DFT results

orthorhombic Rb₂AgMnBr₅ (space group #36); r²SCAN+U+rVV10; E_hull 29 meV per atom; mass per unit volume 4.36 g cm⁻³
SrMn2CrF8 (space group Cmmm); r²SCAN+U; absolute value of the nuclear quadrupole coupling constant of manganese 20.3 MHz; highest pure quadrupole resonance frequency of manganese 5.40 MHz; Vzz at the Cr nucleus -8.89 ×10²¹ V/m²; asymmetry parameter of the electric field gradient at Cr 0.02; absolute value of the nuclear quadrupole coupling constant of chromium 32.2 MHz; highest pure quadrupole resonance frequency of chromium 16.1 MHz
tetragonal ZrTaAs (space group #139); r²SCAN; ħω_p (intraband, unscreened) 4.36 eV; unscreened plasma energy (minimum over polarisation directions) 3.56 eV; lowest plasmon frequency 19.84 eV; total solar absorptance of an opaque surface 42 %; visible light transmittance of a 10 nm film 19 %; hyperbolic bandwidth 0.00 eV
C18H8N4O2 (space group C2/m); r²SCAN+rVV10; DOS effective mass md* of the conduction band 3.0 m_0; Nc at 300 K 1.3e+20 per cm³; energy offset of the second conduction band from the first 0.48 eV; hole mass 2.2 m_0; mdh* 3.8 m_0; valence-band effective DOS at 300 K 1.9e+20 per cm³
monoclinic Ca₂Ir₂Ga₃ (space group #12); r²SCAN; DOS at the Fermi level 0.39 per eV per atom
NaC3O3N3H3Cl (space group P63/mmc); r²SCAN; hole effective mass along the c axis 1.1 m_0
CsAsS (space group C2/m); HSE; theoretical smallest direct band-gap energy Eg,dir 1.22 eV; theoretical Eg^SOC 1.16 eV
orthorhombic Ba₄Pd₃Si (space group #25); r²SCAN; per-atom electron population of the occupied Ba(5p) states 6.0; mean energy of the filled barium 5p states measured from the Fermi level -13.96 eV; per-atom electron population of the occupied Pd(4d) states 9.6; mean energy of the filled palladium 4d states measured from the Fermi level -2.61 eV; per-atom electron population of the occupied Si(3p) states 3.8; mean energy of the filled silicon 3p states measured from the Fermi level -1.57 eV